Calculated properties

Task: estimate the DFT-HSE06 result for Co8O23Sr8 (I4mm).
Answer: sizes of the largest moments within atomic spheres (Co) 3.01 μB and sizes of the largest moments within atomic spheres (O) 0.32 μB

Task: estimate the DFT-r2SCAN result for CsK2MgF5 (Immm).
Answer: energy above hull 5 meV/atom, cohesive energy 4.22 eV/atom and density 3.55 g/cm³

Q: What does DFT-r2SCAN give for IrB3 (P63/mmc)?
A: The electrons per atom (filled shells, Ir 5d) is 7.7, the band centre from the Fermi level (filled shells, Ir 5d) is -4.34 eV, the electrons per atom (filled shells, B 2p) is 2.4 and the band centre from the Fermi level (filled shells, B 2p) is -6.56 eV.

Q: What does r2SCAN+U shifted to the HSE06 gap give for CoHNaO7P2 (P1)?
A: The refractive index at 589 nm (at 46° from a) is 1.62, the refractive index at 589 nm (at 21° from c) is 1.63 and the refractive index at 589 nm (at 47° from a) is 1.67.

Task: estimate the DFT-r2SCAN result for AuFePd (C2/m).
Answer: energy of formation -0.05 eV per atom

Q: What does DFT-r2SCAN give for GePd3Sr (Imma)?
A: The plasma frequency is 3.94 eV, the rms Fermi velocity is 5.56 ×10⁵ m/s, the resistivity times mean free path is 18.8 ×10⁻¹⁶ Ω m², the lowest plasma frequency is 3.70 eV, the highest plasma frequency is 4.11 eV and the resistivity times mean free path along best axis is 16.9 ×10⁻¹⁶ Ω m².

Task: estimate the r2SCAN+rVV10 result for Ag5Cl12In2 (C2/m).
Answer: energy of formation -0.97 eV per atom

Task: estimate the r2SCAN+rVV10 result for C2H8N5O3P (P21/c).
Answer: mean Bader charge (C) 1.72 e, mean Bader charge (H) 0.40 e, mean Bader charge (P) 3.66 e, mean Bader charge (O) -1.52 e and mean Bader charge (N) -1.15 e